First-principles data

Task: estimate the r²SCAN+rVV10 result for the 197Au Mössbauer spectrum of Cs2CuAuBr2Cl4 in I4/mmm.
Answer: quadrupole splitting ΔEQ of Au -0.03 mm/s, electric field gradient Vzz at Au -0.33 ×10²¹ V/m² and EFG asymmetry parameter η at the Au site 0.00

Q: What does r2SCAN meta-GGA give for the 197Au Mössbauer spectrum of SmAuPb in P63/mmc?
A: The quadrupole splitting ΔEQ of Au is 1.83 mm/s, the electric field gradient Vzz at Au is 17.2 ×10²¹ V/m² and the EFG asymmetry parameter η at the Au site is 0.00.